Crystal; System; Functional; Remark; log10 of the uptake rate ratio of Si3N4 to SiO2 at 150 °C; log10 of the uptake rate ratio of Si3N4 to SiO2 at 250 °C; log10 of the uptake rate ratio of Si3N4 to SiO2 at 350 °C
a-Si3N4 with 4.3×10¹⁴ cm⁻² NH2 and 4.3×10¹⁴ cm⁻² NH versus a-SiO2 with 4.1×10¹⁴ cm⁻² OH; initial uptake of bis(tert-butylimido)bis(dimethylamido)molybdenum with no inhibitor, precursor at 10 Pa; transition-state theory on HSE06-D3(BJ)//r2SCAN+rVV10 (no better than guessing on published processes); "r2SCAN+rVV10 missed its lab check on sticking probabilities; first steps on ideal surfaces, not a film's selectivity; one patch of a glass that a learned potential made; the slab has a lower form; this approach missed its lab check on selectivity; uptake on SiO2 may be too high"; -3.7; -4.7; -5.4